Q: What does r2SCAN+rVV10 give for a freestanding (111)-oriented Hf<sub>0.5</sub>Zr<sub>0.5</sub>O<sub>2</sub> thin film 4 cation layers thick, cut from the ferroelectric orthorhombic Pca2_1 phase ([001] polar axis, Hf and Zr on alternating atomic planes, adsorption of 4 H<sub>2</sub>O per face plus transfer of 1 H⁺ from the positive to the negative face in each 45 Å² cell) (remark: not checked against measurements; some molecules are loosely bound and turn easily; sensitive to the arrangement of H; the k-mesh can miss a band edge)?
A: The bulk-referenced electron affinity (positive polarization face) is 1.38 eV and the electron affinity from the bulk CBM at the negative polar surface is 0.77 eV.